Formula & Symmetry & Theory & Result \\
\hline
Cu$_2$HgSSnTe$_3$ & No. 8 & r²SCAN+rVV10 & volume per atom 27 A^3/atom \\
Hf$_{2}$TiN$_{2}$ & R3m & r²SCAN & volume per atom 13 A^3/atom \\
ZnInPS & R3m & AMSET without the carriers' screening of phonons (r²SCAN's bands fitted to HSE06's, with spin-orbit coupling) & electron mobility at 600 K (AMSET) 140 cm²/Vs; maximum n-type power factor at 600 K (AMSET) 4.9 μW/(cm K²); Seebeck coefficient calculated with AMSET at 600 K and an electron concentration of 10¹⁹ cm⁻³ -171 uV/K; peak dimensionless figure of merit for electron carriers at 600 K with an assumed phonon thermal conductivity κ$_{ph}$ 0.24; electron drift mobility along the second-best axis at T = 600 K from AMSET 139 cm²/Vs; Fröhlich scattering rate for electrons in the pristine material at 600 K 67.6 per ps \\
MoBe3 & R-3m & r²SCAN & E$_{f}$ -0.3 eV atom⁻¹ \\